A sheet of Bi3SbSe3Te3 was studied in HSE06 hybrid DFT, where its theoretical widest gap near the Fermi level equals 0.914 eV and its theoretical gap between filled and empty levels equals 0.914 eV.

Within GGA-PBE, AlIn2N3 (P3m1) is found to have a theoretical widest gap near the Fermi level of 0.338 eV and a theoretical gap between filled and empty levels of 0.338 eV.

zinc-blende BN was studied in HSE06 hybrid DFT, where its theoretical widest gap near the Fermi level equals 5.777 eV and its theoretical gap between filled and empty levels equals 5.777 eV. Experiment gives it a band gap of 6.4 eV (cubic).

Within GFN1-xTB (tight binding), Se-site As (next to 3 Mo) in Mo2WS4Se2 (P3m1) (1 in 8) (remark: doubtful: it relaxed to a cell whose proportions differ from the given one's by over 8%) is found to have a theoretical widest gap near the Fermi level of 0.591 eV and a theoretical gap between filled and empty levels of 0.000 eV.